First-principles data

cubic In$_2$O$_3$, Al$_{In}$–N$_{O}$, charge 0, spin 1/2, on the In site with 6 O at a mean 2.18 Å, about C1 symmetry, nucleus: N with 1 Al at 2.01 Å and 3 In at 2.16 to 2.47 Å, part of the defect and with the most spin / hybrid DFT (HSE06) / p-orbital spin population in the atom's PAW sphere 0.519 electrons
monoclinic ZrO$_2$, Sc$_{Zr}$ defect, charge 0, spin 1/2, about C1 symmetry, nucleus: O with 2 Zr at 2.02 to 2.05 Å and 1 Sc at 2.15 Å, 2.74 Å from the atom with the most spin / hybrid DFT (HSE06) (remark: a lower, rearranged state exists) / p-orbital spin population in the atom's PAW sphere 0.025 electrons
alpha-Al2O3 in R-3c, Hg on Al's site, charge +2, spin 1/2, about C1 symmetry, nucleus: O with 3 Al at 1.93 to 2.11 Å and 1 Hg at 2.05 Å, 2.68 Å from the atom with the most spin / hybrid DFT (HSE06) / p-orbital spin population in the atom's PAW sphere 0.054 electrons
beta-Ga$_2$O$_3$ in C2/m, monoclinic, C$_{O}$–C$_{O}$, charge +1, spin 1/2, on the O site with 3 Ga at a mean 1.91 Å and the O site with 3 Ga at a mean 1.91 Å, about Ci symmetry, nucleus: O with 3 Ga at 1.81 to 1.95 Å, 3.36 Å from the atom with the most spin, mean of 2 alike / hybrid DFT (HSE06) / p-orbital spin population in the atom's PAW sphere 0.012 electrons
AlN, Sc$_{Al}$–v$_{Al}$, charge 0, spin 3/2, about Cs symmetry, nucleus: N with 3 Al at 1.88 to 1.91 Å, 3.5 Å from the atom with the most spin / hybrid DFT (HSE06) / p-orbital spin population in the atom's PAW sphere 0.464 electrons
wurtzite GaN in P63mc, Be on Ga's site next to In on Ga's site, charge 0, spin 1/2, about C1 symmetry, nucleus: N with 4 Ga at 1.95 Å, 2.99 Å from the atom with the most spin / hybrid DFT (HSE06) / p-orbital spin population in the atom's PAW sphere 0.033 electrons
MgO in Fm-3m, Al on Mg's site next to interstitial H, charge +1, spin 1/2, about Cs symmetry, nucleus: O with 1 H at 1.97 Å and 6 Mg at 2.06 to 2.18 Å, 1.97 Å from the atom with the most spin / hybrid DFT (HSE06) (remark: this charge is never the stable one) / p-orbital spin population in the atom's PAW sphere 0.081 electrons
wurtzite ZnO in P63mc, Ag on Zn's site next to Ga on Zn's site, charge +1, spin 1/2, about C1 symmetry, nucleus: O with 3 Zn at 1.94 to 1.99 Å and 1 Ag at 2.08 Å, 2.08 Å from the atom with the most spin / hybrid DFT (HSE06) / p-orbital spin population in the atom's PAW sphere 0.118 electrons
monoclinic HfO$_2$ in P2$_1$/c, monoclinic, F$_{O}$–In$_{Hf}$, charge +1, spin 1/2, on the O site with 3 Hf at a mean 2.08 Å, about C1 symmetry, nucleus: O with 3 Hf at 2.04 to 2.16 Å, 2.69 Å from the atom with the most spin / hybrid DFT (HSE06) / p-orbital spin population in the atom's PAW sphere 0.070 electrons
low quartz (SiO$_2$), C$_{O}$–Cu$_{i}$, charge +2, spin 1/2, about C1 symmetry, nucleus: O with 2 Si at 1.69 to 1.70 Å and 1 Cu at 1.89 Å, 3.24 Å from the atom with the most spin / hybrid DFT (HSE06) (remark: may be spin-contaminated) / p-orbital spin population in the atom's PAW sphere -0.018 electrons
rutile (TiO$_2$), Pt$_{Ti}$ defect, charge +1, spin 1/2, about C1 symmetry, nucleus: O with 1 Pt at 1.97 Å and 2 Ti at 1.97 to 1.99 Å, 3.87 Å from the atom with the most spin / hybrid DFT (HSE06) / p-orbital spin population in the atom's PAW sphere 0.059 electrons
ordered Hf$_{0.5}$Zr$_{0.5}$O$_2$ in Pc, monoclinic, Zn$_{Hf}$ defect, polar orthorhombic phase, Hf and Zr in alternate (001) planes, charge -1, spin 1/2, about C1 symmetry, nucleus: O with 1 Zn at 2.09 Å, 1 Hf at 2.26 Å and 1 Zr at 2.28 Å, with the most spin / hybrid DFT (HSE06) (remark: this charge is never the stable one) / p-orbital spin population in the atom's PAW sphere 0.683 electrons